Relaxed structures from a DFT study of an O vacancy near the interface of Al2O3 on As-terminated GaAs(001)

They can include metastable forms and reference structures, such as a clean host or a free molecule. Learned potentials proposed many of the starting structures, and made any amorphous part.

A periodic cell (Al56As56Ga48H4O77, charge -2), relaxed in r2SCAN:
241
Lattice="11.3358 0 0 0 11.3358 0 -0.0883 -0.3394 31.3893" pbc="T T T"
As 9.631 3.406 0.049
As 1.74 1.177 0.074
As 1.086 6.546 0.262
As 7.5 7.196 0.29
As 3.836 3.78 0.4
As 10.285 10.157 0.437
H 0.059 5.475 0.572
As 4.935 10.15 0.722
As 6.612 0.617 0.895
Ga 8.599 5.244 1.39
Ga 11.328 2.406 1.452
Ga 11.239 8.225 1.632
Ga 2.73 5.412 1.745
Ga 2.899 11.211 1.744
Ga 5.5 2.717 1.792
Ga 5.946 8.188 1.867
Ga 8.616 10.909 1.995
As 1.334 3.884 3.104
As 7.154 4.005 3.061
As 9.885 6.723 3.073
As 4.267 6.835 3.096
As 1.469 9.618 3.05
As 9.993 1.175 3.2
As 4.229 1.217 3.305
As 7.18 9.566 3.438
Ga 11.318 5.347 4.507
Ga 5.686 5.381 4.497
Ga 2.859 8.237 4.533
Ga 0.059 11.016 4.533
Ga 2.752 2.601 4.631
Ga 8.534 2.589 4.551
Ga 8.599 8.073 4.677
Ga 5.677 11.077 4.663
As 1.438 6.77 5.944
As 1.413 1.096 6.036
As 7.136 1.158 6.018
As 4.264 3.989 5.988
As 9.923 3.977 6.023
As 7.077 6.731 6.043
As 4.243 9.628 6.029
As 10 9.592 6.01
Ga -0.012 2.519 7.419
Ga 5.675 2.558 7.402
Ga 2.846 5.389 7.407
Ga 0.055 8.169 7.406
Ga 5.673 8.2 7.419
Ga 8.545 11.02 7.4
Ga 8.498 5.339 7.458
Ga 2.838 11.036 7.456
As 4.278 1.132 8.848
As 1.427 3.938 8.835
As 9.94 6.779 8.84
As 7.11 9.612 8.838
As 9.93 1.097 8.867
As 7.079 3.93 8.878
As 4.257 6.794 8.86
As 1.431 9.582 8.864
Ga 2.846 2.53 10.266
Ga 8.497 2.504 10.278
Ga -0.007 5.339 10.252
Ga 5.676 5.378 10.27
Ga 2.839 8.187 10.293
Ga 8.518 8.181 10.259
Ga -0.003 10.98 10.268
Ga 5.704 11.049 10.255
As 1.428 1.064 11.658
As 7.122 1.087 11.733
As 4.265 3.969 11.69
As 9.875 3.963 11.691
As 1.413 6.732 11.696
As 7.116 6.765 11.711
As 4.271 9.636 11.669
As 9.899 9.582 11.72
Ga 11.277 2.462 12.998
Ga 5.722 2.582 13.083
Ga 2.828 5.336 13.142
Ga 11.288 8.104 13.097
Ga 5.707 8.239 13.058
Ga 2.864 11.028 13.12
Ga 8.476 5.344 13.215
Ga 8.517 10.991 13.2
As 1.382 3.791 14.418
As 9.976 1.1 14.538
As 4.299 1.203 14.47
As 4.318 6.831 14.491
As 1.404 9.516 14.451
As 7.052 9.555 14.611
As 7.063 3.905 14.672
As 9.926 6.74 14.655
Ga 11.25 5.052 15.897
Ga 2.858 8.2 15.907
Ga 0.133 10.987 15.914
Ga 5.684 11.148 15.916
Ga 2.817 2.499 15.959
Ga 5.508 5.319 16.015
Ga 8.557 2.442 16.075
Ga 8.546 8.225 16.113
As 1.946 6.081 17.002
As 9.595 10.122 17.147
As 3.72 10.219 17.17
As 1.887 0.642 17.381
As 3.717 4.347 17.424
As 10.157 3.596 17.493
As 7.066 6.67 17.524
As 7.062 1.042 17.563
H 5.962 2.128 17.723
H 1.479 6.316 18.423
Al 8.709 5.17 18.613
Al 10.019 9.839 19.427
Al 4.217 10.252 19.537
O 9.724 6.063 19.741
Al 6.347 7.365 19.731
O 10.818 8.327 20.045
O 5.031 8.708 20.028
O 5.306 0.268 20.134
O 8.194 4.256 20.161
O 8.39 10.087 20.164
O 0.105 10.679 20.203
Al 7.256 0.08 20.346
O 2.693 1.957 20.325
O 2.16 7.482 20.281
O 2.58 10.289 20.259
Al 1.109 9.11 20.43
Al 1.462 0.537 20.526
O 5.455 3.213 20.451
O 5.066 6.241 20.454
Al 4.412 1.761 20.624
O 8.263 1.529 20.663
O 0.236 1.92 20.735
O 0.325 4.582 20.685
Al 3.882 7.546 20.719
Al 7.232 3.008 20.838
Al 1.502 5.881 20.832
O 7.692 7.695 20.819
O 2.803 4.655 20.851
Al 1.505 3.228 21.043
Al 9.863 4.693 20.976
Al 9.541 7.37 20.959
Al 4.559 4.676 21.148
Al 9.991 1.554 21.426
Al 7.807 9.168 21.907
O 9.674 3.2 22.141
O 9.679 5.996 22.213
O 0.982 9.06 22.215
O 7.181 10.862 22.165
O 9.52 8.801 22.253
O 1.769 0.619 22.392
O 4.365 1.685 22.391
O 1.273 6.342 22.549
O 3.706 7.714 22.453
O 10.214 0.248 22.632
O 6.976 2.889 22.613
Al 10.823 9.905 22.784
O 4.817 4.533 22.862
O 1.454 3.423 22.984
Al 2.014 7.891 23.04
O 4.125 10.246 22.984
Al 3.392 0.391 23.142
O 6.607 8.486 23.194
Al 4.868 8.79 23.309
Al 5.42 2.598 23.46
Al 8.519 3.039 23.464
Al 1.344 1.781 23.713
Al 7.454 0.159 23.803
Al 1.267 5.051 23.778
Al 9.485 5.906 23.946
O 8.578 1.498 24.232
O 5.952 0.882 24.384
O 8.434 4.486 24.401
O 8.666 7.349 24.482
O 2.74 1.111 24.623
Al 4.555 5.047 24.607
O 2.736 5.602 24.627
O 8.663 10.366 24.589
Al 9.973 0.414 24.662
O 11.247 1.739 24.687
O 11.047 5.361 24.691
O 1.979 8.467 24.677
O 4.942 3.321 24.945
Al 6.649 7.651 24.86
O 4.847 8.252 24.977
O 6.217 5.921 25.05
Al 0.608 9.549 25.282
Al 9.057 8.817 25.395
Al 3.348 9.013 25.848
Al 7.459 4.899 25.868
Al 5.531 0.323 26.024
O 4.149 10.579 26.101
O 7.487 8.497 26.277
O 10.654 8.713 26.302
O 1.76 10.342 26.311
Al 2.741 0.542 26.403
Al 2.699 5.99 26.446
O 10.221 0.463 26.531
Al 11.235 1.976 26.517
O 4.109 4.981 26.524
Al 10.765 5.118 26.553
O 8.932 5.647 26.625
Al 4.746 3.359 26.716
O 4.492 1.557 26.838
O 1.642 2.027 26.774
O 6.938 -0.001 26.91
O 6.553 3.788 26.944
O 10.469 3.462 26.969
O 1.098 5.562 26.977
O 3.113 7.655 26.982
Al 7.63 8.343 28.004
Al 11.059 8.633 28.133
Al 10.271 0.223 28.323
Al 8.786 5.661 28.416
O 2.656 0.665 28.532
O 3.641 3.053 28.545
O 7.334 6.681 28.482
Al 6.915 0.09 28.637
O 11.145 1.722 28.626
Al 1.752 2.34 28.576
O 10.51 5.517 28.634
O 9.326 8.532 28.61
Al 4.433 1.341 28.703
Al 6.805 3.529 28.725
O 1.004 7.583 28.695
O 0.16 10.282 28.672
Al 2.931 7.668 28.783
O 8.455 4.016 28.886
Al 1.002 5.701 28.947
O 5.128 -0.262 29.018
O 6.223 1.895 28.96
O 2.871 5.842 29.035
O 8.723 -0.089 29.103
Al 10.479 3.492 29.076
O 0.987 3.849 29.142
O 6.991 9.455 29.224
O 5.62 4.79 29.297
O 4.8 7.712 29.304
O 2.955 9.376 29.373
Al 1.759 10.703 29.514
Al 3.882 4.47 29.656
Al 4.795 9.485 29.727
Al 6.041 6.478 29.763
Al 8.684 9.606 30.03
H 6.901 0.462 30.831

A periodic cell (Al56As56Ga48H4O77, charge -1, net moment 1 μB), relaxed in r2SCAN:
241
Lattice="11.3358 0 0 0 11.3358 0 -0.0883 -0.3394 31.3893" pbc="T T T"
As 9.646 3.432 0.046
As 3.655 3.536 0.273
As 1.098 6.527 0.265
As 7.509 7.226 0.31
As 1.095 0.515 0.416
H 0.042 5.467 0.523
As 10.266 10.047 0.5
As 4.903 10.141 0.725
As 6.589 0.591 0.913
Ga 8.569 5.234 1.395
Ga 11.242 2.475 1.575
Ga 2.705 5.281 1.689
Ga 11.304 8.129 1.737
Ga 5.405 2.667 1.755
Ga 5.911 8.161 1.872
Ga 2.854 11.061 1.883
Ga 8.587 10.903 2.041
As 7.092 3.948 3.023
As 1.331 3.844 3.15
As 4.24 6.738 3.054
As 9.855 6.671 3.1
As 1.462 9.494 3.19
As 9.957 1.144 3.258
As 4.192 1.168 3.322
As 7.154 9.526 3.449
Ga 5.662 5.322 4.493
Ga 11.284 5.295 4.544
Ga 8.452 2.542 4.57
Ga 2.856 8.084 4.594
Ga 0.029 10.963 4.591
Ga 2.734 2.54 4.678
Ga 8.568 8.031 4.7
Ga 5.645 11.023 4.685
As 7.09 1.105 6.044
As 4.245 3.944 6.005
As 9.875 3.918 6.028
As 1.408 6.68 5.998
As 7.045 6.676 6.044
As 9.964 9.54 6.039
As 4.222 9.551 6.037
As 1.388 1.045 6.068
Ga 5.644 2.513 7.431
Ga 11.288 2.471 7.44
Ga 0.031 8.119 7.434
Ga 5.656 8.146 7.44
Ga 8.513 10.974 7.429
Ga 2.826 5.316 7.453
Ga 8.469 5.294 7.472
Ga 2.819 10.97 7.472
As 4.251 1.077 8.86
As 9.901 1.051 8.884
As 1.395 3.879 8.859
As 7.055 3.887 8.891
As 4.236 6.745 8.877
As 9.912 6.73 8.853
As 1.408 9.533 8.88
As 7.085 9.562 8.857
Ga 2.822 2.474 10.286
Ga 8.475 2.466 10.295
Ga -0.029 5.298 10.27
Ga 5.658 5.336 10.288
Ga 2.821 8.143 10.311
Ga 8.499 8.137 10.279
Ga -0.022 10.938 10.284
Ga 5.682 11.006 10.273
As 1.407 1.019 11.676
As 7.101 1.05 11.743
As 4.243 3.926 11.695
As 9.853 3.925 11.703
As 1.394 6.692 11.706
As 7.095 6.724 11.725
As 9.88 9.543 11.73
As 4.25 9.596 11.681
Ga 11.262 2.431 13.008
Ga 5.705 2.55 13.092
Ga 11.274 8.07 13.108
Ga 5.689 8.204 13.069
Ga 2.849 10.99 13.138
Ga 2.812 5.299 13.151
Ga 8.461 5.31 13.229
Ga 8.502 10.96 13.209
As 1.368 3.759 14.427
As 9.962 1.072 14.544
As 4.284 1.173 14.478
As 4.299 6.798 14.497
As 1.389 9.481 14.463
As 7.038 9.524 14.613
As 7.047 3.874 14.68
As 9.915 6.708 14.66
Ga 11.241 5.024 15.904
Ga 2.844 8.168 15.92
Ga 0.117 10.959 15.916
Ga 5.675 11.119 15.916
Ga 2.81 2.476 15.967
Ga 5.496 5.293 16.021
Ga 8.55 2.421 16.081
Ga 8.534 8.197 16.11
As 1.936 6.049 17.016
As 9.573 10.101 17.137
As 3.711 10.195 17.165
As 1.874 0.617 17.382
As 3.711 4.319 17.431
As 10.143 3.58 17.503
As 7.053 6.664 17.516
As 7.061 1.014 17.562
H 5.961 2.099 17.733
H 1.461 6.271 18.441
Al 8.711 5.188 18.601
Al 10.037 9.851 19.409
Al 4.24 10.272 19.519
O 9.731 6.093 19.716
Al 6.371 7.388 19.724
O 10.846 8.348 20.039
O 5.061 8.736 20.023
O 5.318 0.295 20.109
O 8.206 4.29 20.159
O 8.417 10.118 20.161
O 2.603 10.321 20.236
O 0.118 10.702 20.176
Al 7.274 0.112 20.311
O 2.716 2.002 20.278
O 2.189 7.525 20.257
Al 1.477 0.575 20.435
O 5.479 3.253 20.429
Al 1.137 9.142 20.411
O 5.091 6.268 20.452
O 8.278 1.563 20.642
Al 4.436 1.801 20.577
O 0.342 4.622 20.644
O 0.252 1.957 20.682
Al 3.907 7.574 20.704
Al 7.247 3.04 20.83
O 2.822 4.697 20.827
Al 1.519 5.924 20.79
O 7.717 7.728 20.806
Al 9.881 4.724 20.95
Al 9.561 7.396 20.942
Al 1.523 3.269 20.982
Al 4.577 4.705 21.137
Al 10.01 1.589 21.387
Al 7.836 9.21 21.884
O 9.701 3.23 22.119
O 7.2 10.901 22.148
O 9.699 6.023 22.194
O 9.547 8.836 22.245
O 1.012 9.101 22.199
O 1.782 0.643 22.314
O 4.401 1.715 22.346
O 3.73 7.741 22.439
O 1.285 6.383 22.512
O 10.248 0.295 22.611
O 6.993 2.921 22.606
Al 10.853 9.949 22.746
O 1.457 3.458 22.926
O 4.83 4.544 22.857
Al 3.407 0.418 23.042
Al 2.037 7.924 23.018
O 4.144 10.269 22.979
O 6.642 8.52 23.183
Al 4.901 8.815 23.286
Al 8.542 3.072 23.441
Al 5.426 2.635 23.451
Al 1.342 1.81 23.612
Al 1.281 5.082 23.724
Al 7.481 0.206 23.779
Al 9.505 5.933 23.923
O 8.616 1.536 24.217
O 5.987 0.935 24.379
O 8.463 4.51 24.396
O 2.765 1.18 24.514
O 8.701 7.377 24.48
Al 10.004 0.446 24.639
Al 4.572 5.075 24.599
O 2.737 5.634 24.592
O 8.69 10.41 24.576
O -0.033 1.759 24.671
O 11.072 5.388 24.666
O 2.005 8.503 24.661
Al 6.688 7.674 24.839
O 4.932 3.34 24.953
O 6.251 5.943 25.032
O 4.874 8.256 24.954
Al 0.646 9.602 25.261
Al 9.09 8.86 25.374
Al 3.396 9.033 25.806
Al 7.475 4.917 25.861
Al 5.57 0.371 26.017
O 4.194 10.608 26.007
Al 2.815 0.574 26.202
O 7.52 8.536 26.263
O 10.692 8.774 26.293
O 1.809 10.407 26.283
Al 2.706 6.053 26.396
O 10.252 0.51 26.528
Al -0.042 1.989 26.484
O 4.123 5.055 26.488
Al 10.798 5.145 26.512
O 8.964 5.652 26.624
Al 4.711 3.404 26.731
O 4.453 1.547 26.841
O 1.704 1.933 26.807
O 6.971 0.066 26.917
O 10.562 3.488 26.951
O 6.538 3.84 26.96
O 1.116 5.622 26.974
O 3.122 7.709 26.971
Al 7.67 8.398 27.988
Al 11.095 8.707 28.119
Al 10.297 0.292 28.319
O 3.712 3.169 28.428
Al 8.812 5.679 28.41
O 7.381 6.734 28.487
Al 6.925 0.143 28.64
Al 1.77 2.406 28.556
O 9.363 8.612 28.602
Al 4.436 1.409 28.746
O 11.18 1.779 28.653
Al 6.802 3.582 28.735
O 10.532 5.528 28.664
O 1.017 7.637 28.697
O 0.197 10.356 28.685
Al 2.941 7.728 28.771
O 8.466 4.039 28.885
Al 1.025 5.758 28.935
O 5.132 -0.219 28.992
O 2.663 0.889 28.985
O 6.224 1.944 28.98
O 8.755 -0.016 29.12
Al 10.521 3.541 29.079
O 1.039 3.902 29.144
O 2.891 5.909 29.067
O 7.026 9.516 29.206
O 4.818 7.78 29.286
O 5.636 4.854 29.362
O 2.951 9.449 29.371
Al 3.887 4.508 29.645
Al 1.766 10.775 29.587
Al 6.071 6.556 29.75
Al 4.789 9.545 29.72
Al 8.71 9.683 30.005
H 6.883 0.439 30.849

A periodic cell (Al56As56Ga48H4O77), relaxed in r2SCAN:
241
Lattice="11.3358 0 0 0 11.3358 0 -0.0883 -0.3394 31.3893" pbc="T T T"
As 9.573 3.435 0.187
As 3.627 3.545 0.279
As 1.142 6.563 0.301
As 7.515 7.301 0.33
As 0.854 0.41 0.398
H 0.075 5.507 0.53
As 10.308 10.029 0.558
As 4.841 10.154 0.74
As 6.55 0.594 0.926
Ga 8.54 5.305 1.468
Ga 11.17 2.51 1.711
Ga 2.707 5.283 1.719
Ga 5.367 2.687 1.765
Ga 0.029 8.08 1.838
Ga 5.882 8.18 1.893
Ga 2.747 11.021 1.9
Ga 8.562 10.944 2.089
As 7.054 3.968 3.043
As 4.232 6.744 3.079
As 1.325 3.861 3.19
As 9.835 6.692 3.153
As 9.923 1.143 3.338
As 4.118 1.169 3.297
As 1.433 9.493 3.274
As 7.133 9.54 3.464
Ga 5.638 5.33 4.531
Ga 8.402 2.57 4.61
Ga 11.264 5.299 4.589
Ga 2.86 8.075 4.641
Ga 2.713 2.541 4.711
Ga 8.536 8.052 4.741
Ga -0.003 10.964 4.671
Ga 5.598 11.04 4.679
As 4.221 3.949 6.026
As 1.39 6.684 6.025
As 1.371 1.054 6.103
As 7.043 1.114 6.052
As 9.85 3.924 6.054
As 7.023 6.683 6.069
As 9.93 9.542 6.084
As 4.21 9.562 6.056
Ga 5.618 2.522 7.457
Ga 11.265 2.479 7.471
Ga 2.804 5.316 7.481
Ga 8.449 5.304 7.499
Ga 0.011 8.12 7.467
Ga 5.639 8.155 7.466
Ga 2.804 10.974 7.5
Ga 8.474 10.989 7.452
As 4.233 1.081 8.877
As 9.875 1.057 8.896
As 1.375 3.883 8.878
As 7.036 3.892 8.905
As 9.894 6.733 8.873
As 4.217 6.75 8.888
As 1.393 9.536 8.895
As 7.063 9.569 8.875
Ga 2.803 2.477 10.304
Ga 8.456 2.473 10.312
Ga 5.641 5.342 10.301
Ga 11.29 5.302 10.291
Ga 2.805 8.145 10.328
Ga 8.482 8.143 10.295
Ga 11.294 10.942 10.295
Ga 5.663 11.011 10.294
As 1.389 1.02 11.681
As 4.229 3.931 11.699
As 9.837 3.929 11.711
As 1.381 6.695 11.714
As 7.079 6.728 11.732
As 9.868 9.545 11.735
As 4.233 9.598 11.689
As 7.087 1.052 11.751
Ga 11.248 2.434 13.011
Ga 5.691 2.555 13.095
Ga 11.263 8.072 13.114
Ga 5.673 8.207 13.076
Ga 2.833 10.992 13.145
Ga 2.8 5.301 13.157
Ga 8.447 5.314 13.236
Ga 8.49 10.961 13.213
As 1.361 3.756 14.423
As 9.954 1.071 14.538
As 4.273 1.176 14.474
As 4.285 6.798 14.499
As 1.379 9.48 14.466
As 7.03 9.523 14.609
As 7.037 3.873 14.678
As 9.908 6.707 14.658
Ga 11.236 5.019 15.897
Ga 2.834 8.169 15.925
Ga 0.107 10.959 15.914
Ga 5.671 11.123 15.905
Ga 2.803 2.477 15.966
Ga 5.486 5.291 16.016
Ga 8.542 2.416 16.072
Ga 8.53 8.195 16.103
As 1.926 6.043 17.015
As 9.556 10.109 17.122
As 3.711 10.197 17.147
As 1.869 0.615 17.376
As 3.705 4.316 17.426
As 10.145 3.563 17.487
As 7.055 6.655 17.492
As 7.059 1.012 17.55
H 5.958 2.097 17.726
H 1.43 6.241 18.44
Al 8.715 5.179 18.568
Al 10.055 9.853 19.385
Al 4.267 10.27 19.493
O 9.748 6.09 19.665
Al 6.39 7.385 19.698
O 10.868 8.346 20.005
O 5.088 8.735 19.994
O 5.339 0.293 20.094
O 8.223 4.289 20.133
O 0.143 10.696 20.148
O 2.746 2.004 20.243
O 2.222 7.532 20.211
O 8.444 10.12 20.152
O 2.63 10.315 20.203
Al 7.292 0.107 20.301
Al 1.509 0.569 20.388
O 5.502 3.258 20.419
O 5.117 6.266 20.435
Al 1.166 9.138 20.368
O 8.29 1.562 20.63
Al 4.463 1.804 20.555
O 0.365 4.62 20.599
O 0.28 1.949 20.665
Al 1.545 5.926 20.72
Al 3.933 7.575 20.673
Al 7.268 3.044 20.821
O 2.848 4.698 20.786
O 7.735 7.728 20.776
Al 1.55 3.271 20.929
Al 9.903 4.719 20.901
Al 9.576 7.392 20.89
Al 4.597 4.707 21.125
Al 10.029 1.587 21.359
Al 7.858 9.2 21.867
O 9.724 3.232 22.093
O 9.705 6.022 22.137
O 7.211 10.888 22.134
O 9.567 8.813 22.221
O 1.041 9.095 22.158
O 1.839 0.619 22.264
O 4.438 1.713 22.327
O 1.324 6.383 22.447
O 3.758 7.734 22.41
O 10.252 0.269 22.56
O 7.017 2.938 22.601
Al 10.876 9.933 22.683
O 1.497 3.455 22.873
O 4.838 4.542 22.852
Al 3.457 0.403 23.012
Al 2.064 7.92 22.973
O 4.184 10.252 22.98
O 6.672 8.5 23.177
Al 4.931 8.791 23.27
Al 5.448 2.646 23.438
Al 8.574 3.076 23.426
Al 1.4 1.799 23.527
Al 1.315 5.083 23.646
Al 7.496 0.206 23.758
Al 9.513 5.949 23.855
O 8.65 1.527 24.18
O 6.011 0.936 24.375
O 8.503 4.519 24.389
O 2.798 1.177 24.479
O 8.713 7.364 24.478
Al 10.033 0.415 24.564
O 0.021 1.692 24.556
Al 4.589 5.071 24.598
O 11.104 5.434 24.564
O 2.737 5.62 24.576
O 2.023 8.485 24.622
O 8.699 10.403 24.56
Al 6.709 7.66 24.84
O 4.891 8.229 24.94
O 4.964 3.338 24.954
O 6.279 5.929 25.048
Al 0.665 9.593 25.207
Al 9.102 8.857 25.356
Al 3.408 9.016 25.774
Al 7.521 4.911 25.867
Al 5.585 0.362 26.005
O 4.215 10.59 25.985
Al 2.834 0.55 26.155
O 1.831 10.379 26.249
Al 0.004 1.992 26.32
Al 10.822 5.103 26.347
O 7.55 8.52 26.276
O 10.71 8.781 26.258
Al 2.685 6.041 26.372
O 10.296 0.538 26.485
O 4.107 5.043 26.481
Al 4.725 3.399 26.73
O 10.608 3.467 26.687
O 9.033 5.636 26.654
O 4.449 1.527 26.836
O 1.699 1.865 26.822
O 6.976 0.059 26.924
O 3.113 7.698 26.949
O 6.556 3.855 26.978
O 1.073 5.63 26.969
Al 7.721 8.392 28.005
Al 11.127 8.738 28.061
Al 10.314 0.383 28.267
O 3.742 3.164 28.42
Al 8.86 5.62 28.435
O 7.445 6.726 28.518
Al 6.927 0.14 28.643
Al 1.696 2.382 28.559
O 9.42 8.637 28.6
O 0.191 10.401 28.641
Al 4.423 1.405 28.741
O 11.146 1.867 28.731
O 1.007 7.64 28.678
Al 2.932 7.721 28.745
Al 6.8 3.575 28.752
O 8.47 3.997 28.937
O 10.533 5.451 28.883
Al 1.012 5.753 28.906
O 5.124 -0.236 28.992
O 6.216 1.933 28.992
O 8.795 0.05 29.105
O 2.635 0.911 29.078
O 2.882 5.913 29.054
O 1.083 3.906 29.213
O 7.12 9.545 29.225
O 4.83 7.798 29.279
Al 10.556 3.574 29.38
O 5.638 4.869 29.394
O 2.918 9.443 29.365
Al 3.876 4.504 29.627
Al 1.733 10.766 29.572
Al 6.097 6.573 29.743
Al 4.733 9.552 29.735
Al 8.817 9.762 29.936
H 6.845 0.413 30.859

A periodic cell (Al56As56Ga48H4O77, charge +2), relaxed in r2SCAN:
241
Lattice="11.3358 0 0 0 11.3358 0 -0.0883 -0.3394 31.3893" pbc="T T T"
As 9.662 3.602 0.023
As 3.642 3.642 0.229
As 1.137 6.734 0.158
H 0.057 5.669 0.293
As 7.578 7.482 0.279
As 0.875 0.482 0.408
As 10.342 10.097 0.576
As 4.844 10.225 0.711
As 6.553 0.655 0.95
Ga 8.623 5.406 1.401
Ga 11.163 2.623 1.633
Ga 2.676 5.395 1.632
Ga 5.373 2.77 1.758
Ga 0.049 8.158 1.821
Ga 5.889 8.278 1.873
Ga 2.763 11.089 1.907
Ga 8.581 11.008 2.11
As 7.086 4.063 2.977
As 4.237 6.809 3.02
As 1.325 3.95 3.126
As 9.865 6.758 3.128
As 4.13 1.242 3.284
As 9.945 1.245 3.293
As 1.454 9.551 3.264
As 7.143 9.601 3.463
Ga 5.645 5.389 4.487
Ga 8.408 2.644 4.578
Ga 11.276 5.351 4.574
Ga 2.877 8.125 4.623
Ga 0.004 11.036 4.641
Ga 2.708 2.619 4.677
Ga 8.545 8.101 4.73
Ga 5.604 11.099 4.679
As 7.058 1.174 6.03
As 4.233 4.003 5.996
As 9.858 3.975 6.037
As 1.404 6.731 6.006
As 7.027 6.725 6.045
As 4.219 9.607 6.045
As 1.378 1.115 6.077
As 9.942 9.598 6.059
Ga 5.616 2.561 7.44
Ga 0.013 8.16 7.45
Ga 8.477 11.027 7.437
Ga 11.261 2.514 7.46
Ga 8.445 5.339 7.487
Ga 2.808 5.352 7.467
Ga 5.64 8.186 7.457
Ga 2.8 11.014 7.483
As 4.236 1.108 8.865
As 9.876 1.084 8.891
As 1.379 3.909 8.867
As 7.037 3.918 8.898
As 4.221 6.773 8.885
As 9.895 6.761 8.859
As 1.395 9.565 8.886
As 7.067 9.595 8.863
Ga 2.797 2.488 10.295
Ga 8.445 2.486 10.31
Ga 11.283 5.316 10.28
Ga 5.633 5.35 10.301
Ga 2.798 8.158 10.322
Ga 8.472 8.155 10.287
Ga 5.657 11.023 10.283
Ga 11.287 10.955 10.29
As 1.387 1.023 11.684
As 4.223 3.926 11.706
As 9.837 3.931 11.713
As 1.375 6.696 11.716
As 7.075 6.728 11.737
As 9.86 9.548 11.734
As 4.233 9.602 11.691
As 7.075 1.055 11.756
Ga 11.241 2.427 13.015
Ga 5.668 2.535 13.111
Ga 11.243 8.063 13.11
Ga 5.655 8.192 13.08
Ga 2.827 10.983 13.146
Ga 2.783 5.282 13.158
Ga 8.435 5.298 13.237
Ga 8.474 10.951 13.209
As 1.357 3.728 14.45
As 9.942 1.053 14.545
As 4.254 1.152 14.518
As 4.268 6.769 14.511
As 1.372 9.46 14.464
As 7.017 9.503 14.622
As 7.023 3.846 14.693
As 9.901 6.679 14.668
Ga 11.216 4.983 15.91
Ga 2.797 8.119 15.923
Ga 0.112 10.944 15.902
Ga 5.64 11.07 15.931
Ga 2.783 2.445 16.02
Ga 5.463 5.254 16.021
Ga 8.537 2.394 16.081
Ga 8.508 8.151 16.096
As 1.901 5.993 17.055
As 9.567 10.073 17.109
As 3.669 10.127 17.167
As 1.836 0.548 17.451
As 10.14 3.513 17.508
As 3.697 4.289 17.468
As 7.035 6.603 17.51
As 7.041 0.963 17.582
H 5.939 2.028 17.806
H 1.383 6.158 18.49
Al 8.688 5.108 18.573
Al 10.043 9.694 19.328
Al 4.238 10.118 19.484
O 9.722 6.013 19.687
Al 6.363 7.262 19.725
O 10.898 8.234 20.041
O 5.326 0.105 20.115
O 5.046 8.605 20.073
O 8.445 10.015 20.126
Al 7.321 0.041 20.158
O 8.186 4.208 20.151
O 2.225 7.411 20.258
O 2.603 10.188 20.288
O 2.754 1.856 20.358
O 5.478 3.051 20.419
O 0.054 10.54 20.422
Al 1.522 0.455 20.471
O 5.101 6.131 20.496
Al 1.217 8.951 20.459
O 8.337 1.461 20.615
Al 4.465 1.593 20.634
O 0.327 4.48 20.593
O 0.283 1.806 20.674
Al 1.504 5.79 20.678
Al 7.262 2.914 20.791
O 2.808 4.564 20.788
Al 3.919 7.426 20.758
O 7.714 7.637 20.794
Al 9.873 4.638 20.909
Al 9.549 7.294 20.92
Al 1.524 3.145 20.953
Al 4.569 4.523 21.056
Al 10.032 1.529 21.393
Al 7.827 9.149 21.813
O 9.721 3.159 22.105
Al 10.825 10.006 22.127
O 7.252 10.838 22.138
O 9.692 5.945 22.162
O 9.543 8.797 22.187
O 0.987 9.011 22.298
O 1.805 0.467 22.389
O 4.475 1.398 22.409
O 1.246 6.252 22.4
O 3.678 7.702 22.482
O 7.015 2.776 22.57
O 10.307 0.263 22.675
O 4.846 4.3 22.772
O 1.417 3.293 22.875
Al 1.93 7.746 23.089
O 6.633 8.493 23.136
Al 3.385 0.236 23.194
Al 4.894 8.685 23.332
Al 5.455 2.499 23.436
Al 8.539 3.028 23.401
Al 1.345 1.688 23.636
Al 1.27 4.939 23.596
O 3.823 9.994 23.724
Al 7.563 0.133 23.755
Al 9.528 5.883 23.889
O 8.612 1.527 24.253
O 6.07 0.816 24.423
O 8.488 4.459 24.351
O 2.809 5.391 24.353
O 8.761 7.374 24.446
Al 4.639 4.957 24.467
O 2.791 1.154 24.586
O 11.102 5.316 24.592
O 8.906 10.39 24.623
O 0.026 1.637 24.773
Al 6.808 7.629 24.799
O 1.811 7.772 24.824
Al 9.938 0.54 24.85
O 6.32 5.898 24.889
O 5.088 3.287 24.956
O 5.027 8.179 25.014
Al 9.195 8.812 25.403
Al 3.713 9.256 25.649
Al 7.498 4.893 25.796
Al 2.736 6.196 25.998
Al 5.724 0.524 26.141
O 2.058 10.16 26.106
O 7.596 8.571 26.24
Al 2.901 0.524 26.263
O 4.135 5.155 26.331
Al 1.292 8.567 26.334
O 4.406 10.712 26.285
Al 10.864 5.186 26.434
O 10.753 8.761 26.354
O 8.997 5.661 26.515
Al 0.022 1.99 26.585
O 10.204 0.599 26.675
Al 4.739 3.518 26.722
O 1.217 5.742 26.812
O 3.142 7.868 26.821
O 4.532 1.673 26.91
O 1.751 1.803 26.919
O 10.678 3.545 26.945
O 7.128 0.241 27.047
O 6.553 3.955 26.996
Al 7.627 8.55 27.985
O 1.071 7.932 28.192
Al 10.945 8.9 28.212
Al 8.877 5.799 28.286
O 3.717 3.32 28.419
O 7.452 6.849 28.434
Al 10.274 0.43 28.473
O 10.621 5.728 28.485
Al 1.837 2.495 28.614
O 11.207 1.9 28.725
Al 1.122 5.848 28.718
Al 3.139 7.851 28.65
O 9.285 8.778 28.681
O 0.211 10.492 28.714
Al 6.972 0.355 28.765
Al 4.48 1.571 28.82
Al 6.86 3.739 28.764
O 8.549 4.182 28.846
O 2.924 6.091 29.022
O 5.19 -0.041 29.066
O 6.272 2.121 29.068
Al 10.566 3.659 29.067
O 1.085 4.041 29.065
O 2.714 1.007 29.152
O 4.927 7.908 29.162
O 8.757 0.086 29.308
O 3.018 9.534 29.319
O 6.976 9.614 29.262
O 5.674 5.007 29.386
Al 3.912 4.661 29.636
Al 1.819 10.843 29.633
Al 6.168 6.695 29.714
Al 4.909 9.673 29.699
Al 8.629 9.753 30.138
H 6.866 0.501 30.889
